Computed values

We ran HSE06@PBE on the (001) facet of orthorhombic-I HfO2 (15.1 Å thick film) and found that its theoretical lowest direct bandgap is 5.185 eV. Experimentally, bulk HfO2 (phase not stated) has a smallest direct gap of 5.9 eV.